Computed values

Q: What does a learned potential, on a structure that the potential relaxed and DFT didn't give for B2 Be1 N4 Zn2 (C222)?
A: The V_MLIP (MLIP-relaxed geometry, not DFT-relaxed) is 12.62 Å^3/atom, the formation energy from a machine-learning potential on its own relaxed structure without DFT relaxation is -0.600 eV/atom and the machine-learned force field energy above the hull of competing phases (MLFF-optimised geometry, not optimised by DFT) is 228 meV per atom.